DFT results

CaNiRuB2 in Fdd2 by DFT-r2SCAN => modulus of rigidity 61 GPa, modulus of elasticity in tension 161 GPa
K3SbSe4 in R3c by r²SCAN+rVV10 => modulus of rigidity 6 GPa, modulus of elasticity in tension 17 GPa
Ti2GeC MAX phase in P63/mmc by DFT-r2SCAN => modulus of rigidity 115 GPa, modulus of elasticity in tension 281 GPa
Li2PbGeS4 in I-42m by DFT-r2SCAN => modulus of rigidity 20 GPa, modulus of elasticity in tension 51 GPa
ZrNb2H6 in Immm by r²SCAN+rVV10 => modulus of rigidity 65 GPa, modulus of elasticity in tension 173 GPa
HfNb2Mo in F-43m by DFT-r2SCAN => modulus of rigidity 35 GPa, modulus of elasticity in tension 97 GPa
Hf5C4N in C2/m by DFT-r2SCAN => modulus of rigidity 205 GPa, modulus of elasticity in tension 485 GPa
AgAsO4 in C2/c by r²SCAN+U => modulus of rigidity 17 GPa, modulus of elasticity in tension 44 GPa
B1 SrS by r²SCAN+rVV10 => modulus of rigidity 36 GPa, modulus of elasticity in tension 89 GPa
InGeS3 in R-3 by r²SCAN+rVV10 => modulus of rigidity 21 GPa, modulus of elasticity in tension 53 GPa
ZrS3 in P21/m by r²SCAN+D4 => modulus of rigidity 24 GPa, modulus of elasticity in tension 60 GPa
Ca2AlTiO5 in Ima2 by DFT-r2SCAN => modulus of rigidity 66 GPa, modulus of elasticity in tension 171 GPa